SnCu₂S₃ (010) surface [Imm2], 17.1 Å slab
functional: HSEsol
calculated Eg (direct): 0.674 eV

InZnNO (100) surface [Pca2₁], 14.7 Å slab
functional: HISS
calculated Eg (direct): 2.074 eV

Cd₂MgSTe₂ [Cm]
functional: r2SCAN+D3(BJ)-ATM
calculated Eg (direct): 1.549 eV

TiHfS₂Se₂ [Pm], atomically thin sheet, 1L
functional: LDA
remark: doubtful: the gap is so narrow that the bands may be crossed or inverted
calculated Eg (direct): 0.161 eV